According to DFT (r2SCAN), an Ag₃LaSb₂(10-10) slab (space group P-3m1) (4.0-Å-thick slab) has a work function of 3.9 eV.
At the DFT-PBEsol level, a (110)-oriented film of InLa (thickness ≈ 14 Å, Ag substituted for the outermost In) shows a work function of 3.1 eV.
According to DFT-PBEsol, a C₄Zr₅(10-11) slab (space group R-3m) (8.6-Å-thick slab) has a work function of 3.3 eV.
At the DFT (r2SCAN) level, a BiGeY(001) slab (space group Cmcm) (10.4-Å-thick slab) shows a work function of 4.1 eV.